Calculated properties

- TlGaGeSiO6 (I41/a), (100) surface: DFT-r2SCAN γ_surf 0.9 J m-2
- hexagonal CuS, (0001) face: DFT-r2SCAN γ_surf 0.5 J m-2
- orthorhombic Ni8Pt (Immm, No. 71), (1 0 1) face: DFT-r2SCAN γ_surf 2.2 J m-2
- orthorhombic HoScHg (Pnma, No. 62), (1 0 2) face: DFT-PBEsol γ_surf 1.4 J m-2
- orthorhombic AlGeF5 (P2_12_12_1, No. 19), (1 0 0) face: DFT-r2SCAN γ_surf 0.1 J m-2
- rhombohedral Mg3H4O (R-3m, No. 166), (0001) face: r2SCAN+rVV10 γ_surf 0.1 J m-2
- monoclinic La2Lu(BO3)3 (P2_1/c, No. 14), (1 1 -1) face: DFT-r2SCAN (remark: perhaps lowered by a distortion) γ_surf 0.9 J m-2
- monoclinic NaGeNbO5 (P2_1/c, No. 14), (0 0 1) face: r2SCAN+rVV10 γ_surf 1.2 J m-2
- L12 Fe3Pt, (1 0 0) face: DFT-r2SCAN γ_surf 2.3 J m-2
- orthorhombic FeCoB (Fmmm, No. 69), (1 3 1) face: DFT-r2SCAN γ_surf 2.6 J m-2
- CsInBiSb3 (Pnma), (001) surface: r2SCAN+rVV10 (remark: may be polar) γ_surf 0.5 J m-2
- Li6Sn4S5 (C2/m), (201) surface: r2SCAN+rVV10 γ_surf 0.5 J m-2